With r²SCAN, we obtain for ZnMg2Sr3 (P4/mmm, No. 123) a shear modulus of 13.9 GPa, a Young's modulus of 34.6 GPa, a Poisson ratio of 0.24, a density of 3.05 g/cm³, a hydrostatic bulk modulus of 22.6 GPa and a universal anisotropy index of 1.4.